First-principles data

HfCo2Sn (P4_2/mmc, #131), FM by DFT (r2SCAN) → density of states within about 0.4 eV of the Fermi energy 0.287 states/eV per atom, spin polarization P close to the Fermi level 76.70 %, maximum local spin moment 1.214 μB
Cu10AlPt (P-62m, #189), cell parameters taken from Cu10AlIn by DFT (PBEsol) → density of states within about 0.4 eV of the Fermi energy 0.370 states/eV per atom
WMo2TiSe8 (P3m1, #156) by r²SCAN+D3(BJ) → density of states within about 0.4 eV of the Fermi energy 0.151 states/eV per atom, Hill-averaged shear modulus GH 31.64 GPa, Young's modulus (Voigt–Reuss–Hill average) 78.30 GPa, elastic modulus C11 173.5 GPa, elastic modulus C12 48.09 GPa, elastic modulus C13 10.95 GPa
Ti8Fe2InGa5 (I4/mmm, #139) by r²SCAN+rVV10 → density of states within about 0.4 eV of the Fermi energy 0.679 states/eV per atom
BaMgAg2Al (C2, #5) by N12 → density of states within about 0.4 eV of the Fermi energy 0.581 states/eV per atom
Ti3Bi2Sb (Cmcm, #63), cell parameters taken from Hf3Bi2Sb by DFT (PBEsol) → density of states within about 0.4 eV of the Fermi energy 0.862 states/eV per atom
SrCa3Ir2Ag2N2 (Pmma, #51) by DFT (LDA) → density of states within about 0.4 eV of the Fermi energy 0.383 states/eV per atom
MoW5Ir4Ni2 (Cm), -1.2% biaxial strain in the (001) plane by SOGGA → density of states within about 0.4 eV of the Fermi energy 0.734 states/eV per atom
MoSi7C8 (P3m1, #156) by DFT (r2SCAN) → density of states within about 0.4 eV of the Fermi energy 0.114 states/eV per atom
Sr4Hf3TiO11 (Pm, #6) by AM05 → density of states within about 0.4 eV of the Fermi energy 0.228 states/eV per atom
Sn13C (Imm2) by DFT (r2SCAN) → density of states within about 0.4 eV of the Fermi energy 0.159 states/eV per atom
RhSn2 (Cmce), +2% uniaxial strain along [100], other dimensions held by DFT (PBEsol) (remark: doubtful: the average over energy may be far from the value at the Fermi level itself, and can even change the other way) → density of states within about 0.4 eV of the Fermi energy 0.382 states/eV per atom
Mn2PdAu3 (Cmmm, #65) by DFT (LDA) → density of states within about 0.4 eV of the Fermi energy 0.544 states/eV per atom, maximum local spin moment 3.937 μB
Ca2Rh (Pnma, #62) by hybrid DFT (HSE06) → density of states within about 0.4 eV of the Fermi energy 0.402 states/eV per atom, relative total energy (Fm-3m phase taken as zero) -69.29 meV/atom
Ag4InGa (Cmcm, #63) by hybrid DFT (HSE06) → density of states within about 0.4 eV of the Fermi energy 0.202 states/eV per atom
Mo6Pt7 (R-3m, #166) by AM05 → density of states within about 0.4 eV of the Fermi energy 0.888 states/eV per atom
VSn4 (I-42m, #121), uniaxial strain ε = +1% along [100] by DFT (r2SCAN) → density of states within about 0.4 eV of the Fermi energy 0.397 states/eV per atom
Sb2AsTe (P2/m, #10), P2/m ordering, 67% unlike pairs by hybrid DFT (HSE06) → density of states within about 0.4 eV of the Fermi energy 0.496 states/eV per atom
skutterudite LaRu4Sb12, uniaxial strain ε = +0.75% along [001] by DFT (PBEsol) → density of states within about 0.4 eV of the Fermi energy 0.511 states/eV per atom, E_strained − E_unstrained 0.752 meV/atom, axial stress under uniaxial loading (tensile positive) 1.390 GPa
C12H8Br2AuN4 (P-1), at 2.5 GPa by PBEsol+D3 (remark: doubtful: the average over energy may be far from the value at the Fermi level itself, and can even change the other way) → density of states within about 0.4 eV of the Fermi energy 0.104 states/eV per atom
Ir4Rh2NiAl7 (C2/m, #12) by HISS → density of states within about 0.4 eV of the Fermi energy 0.241 states/eV per atom
VCrB2 (Cm) by DFT (PBEsol) → density of states within about 0.4 eV of the Fermi energy 0.546 states/eV per atom, energy difference ΔE with respect to the C2/m ordered configuration -2.385 meV/atom
NbS2 (P6_3/mmc, #194), uniaxial strain ε = -2% along [11-20] by OFR2 → density of states within about 0.4 eV of the Fermi energy 0.582 states/eV per atom
AgIn8Bi2 (C2/m, #12), -2.4% (100) biaxial strain by DFT (r2SCAN) → density of states within about 0.4 eV of the Fermi energy 0.440 states/eV per atom
Cu5Co7 (P3m1) by hybrid DFT (HSE06) → density of states within about 0.4 eV of the Fermi energy 0.331 states/eV per atom, spin polarization P close to the Fermi level -34.91 %, maximum local spin moment 2.107 μB
Ta3NbFe4Co4Ga4 (P-43m, #215), at 2 gigapascals by DFT (r2SCAN) → density of states within about 0.4 eV of the Fermi energy 0.481 states/eV per atom, spin polarization P close to the Fermi level 70.93 %, maximum local spin moment 0.713 μB
VWS3Se (P3m1, #156) by rVV10 → density of states within about 0.4 eV of the Fermi energy 0.276 states/eV per atom, spin polarization P close to the Fermi level -36.47 %, maximum local spin moment 0.804 μB
MgIn5O8 (F-43m, #216) by N12 → density of states within about 0.4 eV of the Fermi energy 0.082 states/eV per atom
Hf3Ti2Se7Te3 (P3m1, #156) by r²SCAN+rVV10 → density of states within about 0.4 eV of the Fermi energy 0.304 states/eV per atom
HgVS2 (Pmc2_1, #26), FM by DFT (LDA) → density of states within about 0.4 eV of the Fermi energy 0.611 states/eV per atom, maximum local spin moment 0.003 μB
HfTiAu8Zn6 (Cmmm, #65), uniaxial strain ε = +2.4% along [100] by DFT (r2SCAN) → density of states within about 0.4 eV of the Fermi energy 0.417 states/eV per atom, E_strained − E_unstrained 1.822 meV/atom, axial stress under uniaxial loading (tensile positive) 1.329 GPa
Ni5In2 (Cccm, #66) by r²SCAN-L → density of states within about 0.4 eV of the Fermi energy 0.995 states/eV per atom